First-principles data

Task: estimate the HSE06 hybrid DFT result for delafossite copper scandium oxide (space group R-3m, No. 166).
Answer: elastic stiffness coefficient c33 385.0 GPa, elastic stiffness coefficient c44 20.90 GPa, ν_H 0.346, polycrystalline longitudinal sound velocity 6.845 km s⁻¹, polycrystalline shear wave velocity 3.321 km s⁻¹ and Debye temperature from elastic constants 475.2 K

Task: estimate the GGA-PBEsol result for Y5N (space group R-3m, No. 166).
Answer: elastic stiffness coefficient c33 115.0 GPa, elastic stiffness coefficient c44 15.44 GPa, ν_H 0.286, polycrystalline longitudinal sound velocity 4.328 km s⁻¹, polycrystalline shear wave velocity 2.368 km s⁻¹ and Debye temperature from elastic constants 266.8 K

Task: estimate the r2SCAN meta-GGA result for Ti3ScN4 (space group P6_3/mmc, No. 194).
Answer: elastic stiffness coefficient c33 533.4 GPa, elastic stiffness coefficient c44 177.1 GPa, ν_H 0.223, polycrystalline longitudinal sound velocity 10.04 km s⁻¹, polycrystalline shear wave velocity 5.995 km s⁻¹ and Debye temperature from elastic constants 920.4 K

Q: What does GGA-PBEsol give for InZrNbC (space group P-3m1, No. 164)?
A: The elastic stiffness coefficient c33 is 257.5 GPa, the elastic stiffness coefficient c44 is 97.78 GPa, the ν_H is 0.229, the polycrystalline longitudinal sound velocity is 6.026 km s⁻¹, the polycrystalline shear wave velocity is 3.573 km s⁻¹ and the Debye temperature from elastic constants is 461.5 K.